Al₂In₂O₈Sn [C2/m, #12]; HSE (remark: doubtful: it includes the strain energy of another functional's geometry); E_mix (ref. In₄SnO₈ and Al₄SnO₈, both C2/m): -31.04 meV/atom
AlIn₃O₈Sn [Cm, #8]; r2SCAN0 (remark: doubtful: it includes the strain energy of another functional's geometry); E_mix (ref. In₄SnO₈ and Al₄SnO₈, both C2/m): 4.073 meV/atom